Calculated properties

Zr3Co4Sn3 (Imm2) / r2SCAN+rVV10 / largest atomic moment 1.44 μB / magnetisation 0.00 T / size of the spin polarisation at Fermi level 0.0 %
NdCuO2 (R-3m) / PET-OMat, Reuss's bound at 300 K (on a structure that the potential relaxed and DFT didn't) / Reuss bulk modulus at 300 K by a learned potential 103 GPa
Ga$_{2}$MgTe$_{4}$ (I$\bar{4}$2m) / r2SCAN+rVV10 / net magnetic moment 0.00 μB/atom
SnSr$_{3}$Se$_{4}$ (R3m), gap: HSE06, wavelength: 589, thickness: 500 / r2SCAN+rVV10 / theoretical Kane energy of the transition across the least direct gap 2.76 eV
V$_{3}$TaB$_{6}$C$_{2}$ (P6/mmm) / r²SCAN / volume 8.2 Å³/atom
CsCl-type CuGd / r²SCAN / density 8.63 g/cm³ / energy above competing phases 13 meV/atom / cohesive energy 4.12 eV/atom / states at Fermi level 0.51 per eV per atom
BePbO$_{2}$ (P3$_{1}$21) / r2SCANh / net magnetic moment 0.00 μB/atom
HgCsOBr (Pnma) / HSE06 / theoretical least direct gap 3.89 eV
Ni3Sn-type Pt$_{3}$U / GGA-PBE / density 18.97 g/cm³ / energy above competing phases -97 meV/atom / cohesive energy 6.46 eV/atom / states at Fermi level 1.40 per eV per atom; vs measured: density = 19.4 g/cm³ (hexagonal, from lattice parameters)
Mn$_{2}$CuPbO$_{6}$ (Cmmm) / r2SCAN+U / volume 10.9 Å³/atom
SnRhNaO$_{4}$ (Imma) / r²SCAN / formation energy -1.55 eV/atom
Cr$_{3}$O$_{8}$ (P$\bar{1}$) / r²SCAN / volume 13.7 Å³/atom